[r2SCAN meta-GGA] CoVO4 (C2/m), (001) surface, 11.8 Å film: conduction band minimum below the vacuum level = 5.58 eV
[DFT-LDA] tetragonal Ca₃HfPd₄ (P4/mmm), neutral vacant Pd site (8-fold site), vs. pure elements, 32 atoms/cell (remark: doubtful: it includes the strain energy of another functional's geometry): E_f = 1.08 eV
[DFT (PBEsol)] cubic Fe₁₃Ge₃ (Pm-3m), Ga substitutional on Fe (site 4 of 4), 1 of 26 replaced: DOS within ~0.4 eV of E_F = 0.872 states/eV per atom, spin polarization around the Fermi energy = -7.32 %, highest spin magnetic moment among all atomic sites = 2.475 μ_B
[PET-OMat-S (machine-learned potential)] orthorhombic Ag₂GeS₂Te (Cmc2₁): B_0 = 46 GPa